- AlAu$_2$BaGa (space group P4/nmm), (100) face, d$_{slab}$ = 4.6 Å: HSE work function 3.26 eV